Calculated properties

| Crystal | System | Functional | Remark | Log10 of the equilibrium fractional coverage by the intact molecule, ignoring reactions (250 °C) |
|---|---|---|---|---|
| SiOCH model surface of methylated a-SiO$_2$ (2.8 Si-CH$_3$/nm², 1.4 OH/nm²) | (benzene)(1,3-cyclohexadiene)ruthenium adsorbed on a full inhibitor layer of acetic acid (bound by AcOH + OH* → C2H3O2* + H2O; 0.7 per nm²), 1.45 nm² surface unit cell, gas-phase pressure of 10 Pa | transition-state theory on rev-vdW-DF2//r2SCAN+rVV10 | not checked against measurements; one patch of a glass that a learned potential made; the slab may have a lower form; with estimated vibrations | -9.6 |